Calculated properties

compound	symmetry	case	theory	remark	result
MoPd9Ag2	P4/mmm	neutral O at an interstitial site, 24 atoms/cell	PBEsol+DMFT	-	maximum long-time d-shell magnetic moment in the paramagnetic phase 0.418 μB; largest instantaneous d-electron local moment 1.893 μB
In5NP2As2(0 1 0) slab	Cm	d_slab = 8.2 Å	PBEsol	-	surface formation energy 0.59 J/m^2
SrPdAl3	-	(100) film, about 13 Å thick, with Ga for the outermost Al	HSE06	-	calculated band gap 0.00 eV
Sc3BiTe2	-	slab cut parallel to the (001) plane, approximately 12 Å thick, indexed in the ordered unit cell, with Se on the outermost Te sites	HSE06	-	near-Fermi-level density of states (DOS, window half-width ≈ 0.2 eV) 0.665 states/eV per atom
ScPtGa(0 1 0) slab	Pnma	d_slab = 8.7 Å	r2SCAN	-	avg. NN distance rNN 2.585 Å; vertical distance between the film's topmost and bottommost nuclei 6.867 Å; minimum nearest-neighbour distance 2.523 Å
MgCN2	-	slab cut parallel to the (11-20) plane, thickness ≈ 8 Å, Zn substituted for the outermost Mg	HSE06	-	electron affinity (EA) 2.00 eV
Co7Ni5	Pmm2	neutral Ni vacancy (next to 5 Co and 7 Ni), 36-atom cell	GAM	-	near-Fermi-level density of states (DOS, window half-width ≈ 0.4 eV) 1.130 states/eV per atom; spin polarization around the Fermi energy -77.00 %; total magnetic moment per cell 46.91 μB; maximum local spin moment 1.878 μB
BaCaZnP2(1 0 0) slab	Cmc21	d_slab = 6.3 Å	HSE12s+SOC	-	calculated band gap 1.19 eV
Al5As3Sb2	R3m	(11-20) surface, 8.3 Å film	HISS+SOC	doubtful: it includes the strain energy of another functional's geometry	surface formation energy 0.72 J/m^2
SrAg8Ga4	P-1	-	LDA	-	near-Fermi-level density of states (DOS, window half-width ≈ 0.4 eV) 0.312 states/eV per atom
NbNi	P4/mmm	-	v2-sregTM	-	calculated band gap 0.00 eV
TiPd6In	P4/mmm	-	MS1	-	near-Fermi-level density of states (DOS, window half-width ≈ 0.4 eV) 0.519 states/eV per atom
Ti4RuPd	P4/mmm	-	OFR2	doubtful: it includes the strain energy of another functional's geometry	E_f -0.49 eV/atom
MnFe3Co2	Cmmm	-	PBEsol	-	lattice parameter along the a axis 3.972 Å; cell parameter along the b axis 11.92 Å; c-axis length 2.785 Å; D_calc 8.574 g/cm³; avg. NN distance rNN 2.419 Å; minimum nearest-neighbour distance 2.418 Å
CoAgAl2	Fm-3m	(110) surface, 6.4 Å film	PET-OMat-S (machine-learned potential)	-	surface formation energy 1.01 J/m^2
Sr3PdAl3Ge2	P-62m	-	HSE06	-	near-Fermi-level density of states (DOS, window half-width ≈ 0.4 eV) 0.352 states/eV per atom; VRH shear modulus G 37.76 GPa; VRH Young's modulus 92.82 GPa; elastic tensor component C11 87.77 GPa; elastic tensor component C12 34.63 GPa; elastic tensor component C13 38.67 GPa